DFT results

C4H4Br2O4 (P21/c) was studied in r2SCAN+rVV10, where its average electron effective mass equals 4.20 m₀.

monoclinic Li5AlSi2O8 (No. 5) was studied in DFT-r2SCAN, where its average electron effective mass equals 0.56 m₀.

monoclinic Cs2GeF4 (No. 11) was studied in DFT-r2SCAN, where its average electron effective mass equals 2.00 m₀.

Within r2SCAN+rVV10, monoclinic C14H8Br2S2 (No. 15) is found to have an average electron effective mass of 1.20 m₀.

tetragonal K2MgSnSe4 (No. 121) was studied in r2SCAN+rVV10, where its average electron effective mass equals 0.45 m₀.

Within r2SCAN+rVV10, orthorhombic H2Se (No. 57) is found to have an average electron effective mass of 0.40 m₀.

Within DFT-r2SCAN, triclinic BaSr2Ge3O9 (No. 2) is found to have an average electron effective mass of 0.44 m₀.

K3NaAu2As2 (Pm) was studied in r2SCAN+rVV10, where its average electron effective mass equals 0.29 m₀.